{"compound": "α-cristobalite SiO2(101) slab bearing 4.9 single silanols (≡Si-OH) per square nanometer of surface", "system": "band of the bend of OH bonded to Hf and Si (one mode per cell) at the reacting site before the step O-HfI3* + NH3 → O-HfI2(NH2)* + HI (earlier: HfI4 binds at O-H and loses I as HI), computational cell 1.6 nm² in area", "method": "DFT (PBEsol)", "remark": "not checked against measurements; rough, from few k-points", "infrared intensity (per cell, summed over both in-plane directions) [km/mol]": 88}